Calculated properties

- Ca₂MgO₃ (space group Immm): PBEsol computed smallest direct gap 4.241 eV
- HfZrTaSe₆ (space group R3), two-dimensional structure, 1 layer: rev-vdW-DF2 formation energy -1.06 eV per atom
- In6P2As3Sb (space group P-4m2), Te substituting for Sb, 1 in 4: HSE06 substitution energy 0.25 eV
- (10-10) Sc₄PdNi₃ surface (space group R-3m), 5.2 Å film: HSE06 computed band gap 0.00 eV
- RbCdSbBr₅Cl (space group P1): LDA (remark: doubtful: it includes the strain energy of another functional's geometry) energy of mixing from RbCdSbCl6 and RbCdSbBr6 in the P312 structure -1.510 meV/atom
- Sn₃Te₂S₂ (space group C2/m): PBEsol formation energy -0.32 eV per atom
- Sb₃AsS₆ (space group P2₁/m): r2SCAN+D3(BJ) mean electron effective mass 0.33 electron masses
- Ti₃VAl₂N₂ (space group P3m1): HSE06 (remark: doubtful: it includes the strain energy of another functional's geometry) formation energy -1.16 eV per atom